DFT results

* Ag3SbBr2F6 (C2/m): r²SCAN E_above_hull 2 meV/atom, energy of cohesion 3.22 eV/atom, crystallographic density Dx 5.22 g/cm3, spin-orbit-corrected formation energy per atom -1.626 eV/atom